First-principles data

According to transition-state theory on rev-vdW-DF2//r²SCAN+rVV10, the reaction O-H* + HfCp(NMe2)3 → O-Hf(C5H5)(NMe2)2* + HNMe2 (HfCp(NMe2)3 = (cyclopentadienyl)tris(dimethylamido)hafnium) at a full inhibitor layer of 1,2,4-triazole (bound by triazole + OH* → C2H2N3* + H2O; 3.4 per nm²) on a-SiO2 (4.1 OH/nm²) (1.45 nm² supercell, gas pressure 10 Pa) (remark: not checked against measurements; a spectator ligand has slipped on or left its metal; from a constrained structure, not a true saddle; one patch of a glass that a learned potential made; the slab has a lower form; with estimated vibrations) has a log10 of the net rate per site in s⁻¹ at 150 °C, ignoring competing reactions of -17.9, a log10 of the net rate per site in s⁻¹ at 250 °C, ignoring competing reactions of -15.4 and a log10 of the net rate per site in s⁻¹ at 350 °C, ignoring competing reactions of -13.8.
At the transition-state theory on ωB97M-V//r²SCAN+rVV10 level, the reaction O-[C4H12NSi]* + HfCp(NMe2)3 → O-Hf(C5H5)(NMe2)2* + [C4H12NSi]NMe2 (HfCp(NMe2)3 = (cyclopentadienyl)tris(dimethylamido)hafnium) at a full inhibitor layer of bis(dimethylamino)dimethylsilane (bound by SiMe2(NMe2)2 + H* → SiC4H12N* + C2H7N; 1.7 per nm²), less one molecule per cell, on amorphous HfO2 with 6.7 OH per nm² (1.19 nm² cell, gas at 10 Pa) (remark: not checked against measurements; from a constrained structure, not a true saddle; one patch of a glass that a learned potential made; with estimated vibrations) shows a log10 of the net rate per site in s⁻¹ at 150 °C, ignoring competing reactions of -15.7, a log10 of the net rate per site in s⁻¹ at 250 °C, ignoring competing reactions of -12.0 and a log10 of the net rate per site in s⁻¹ at 350 °C, ignoring competing reactions of -11.2.
According to transition-state theory on HSE06-D3(BJ)//r²SCAN+rVV10, the reaction C4H4N* + H* → pyrrole at a full inhibitor layer of pyrrole (bound by pyrrole + OH* → C4H4N* + H2O; 2.7 per nm²) on a-Al2O3 (7.2 OH/nm²) (simulation cell cross-section 1.11 nm²) (remark: r2SCAN+rVV10 missed its lab check on layers' densities and losses; one patch of a glass that a learned potential made; the slab has a lower form) has a log10 of the net rate per site in s⁻¹ at 150 °C, ignoring competing reactions of 6.4, a log10 of the net rate per site in s⁻¹ at 250 °C, ignoring competing reactions of 7.7, a log10 of the net rate per site in s⁻¹ at 350 °C, ignoring competing reactions of 8.6 and a log10 of the net rate per site in s⁻¹ at 450 °C, ignoring competing reactions of 9.2.
At the transition-state theory on optB88-vdW//r²SCAN+rVV10 level, the reaction C2H5S* → C2H5* + S* at a full inhibitor layer of ethanethiol (bound by EtSH → C2H5S* + ½ H2; 6.3 per nm²) on bare ruthenium(0001) (simulation cell cross-section 1.57 nm²) (remark: r2SCAN+rVV10 missed its lab check on layers' densities and losses; its electronic state is in doubt; the loss may only thin the layer; the product can fall back, so it assumes a further step that takes 1 s; the products may lie far above their lowest places) shows a log10 of the net rate per site in s⁻¹ at 150 °C, ignoring competing reactions of -0.3, a log10 of the net rate per site in s⁻¹ at 250 °C, ignoring competing reactions of -0.2, a log10 of the net rate per site in s⁻¹ at 350 °C, ignoring competing reactions of -0.2 and a log10 of the net rate per site in s⁻¹ at 450 °C, ignoring competing reactions of -0.1.
According to transition-state theory on rev-vdW-DF2//r²SCAN+rVV10, the reaction [C5H7O2]* + Hf(MeCp)2Me(OMe) → Me* + [C5H7O2]Hf(MeCp)2(OMe) (Hf(MeCp)2Me(OMe) = methoxo(methyl)bis(methylcyclopentadienyl)hafnium) at a full inhibitor layer of acetylacetone (enol) (bound by Hacac + NH2* → C5H7O2* + NH3; 3.4 per nm²) on amorphous Si3N4, surface groups: 4.3 NH2/nm² + 4.3 NH/nm² (1.16 nm² supercell, gas pressure 10 Pa) (remark: not checked against measurements; from a constrained structure, not a true saddle; its edge-sharing tetrahedra may be unusually reactive; one patch of a glass that a learned potential made; the final products' energy is unknown; the slab has a lower form; with estimated vibrations) has a log10 of the net rate per site in s⁻¹ at 150 °C, ignoring competing reactions of -68.0, a log10 of the net rate per site in s⁻¹ at 250 °C, ignoring competing reactions of -56.0 and a log10 of the net rate per site in s⁻¹ at 350 °C, ignoring competing reactions of -47.8.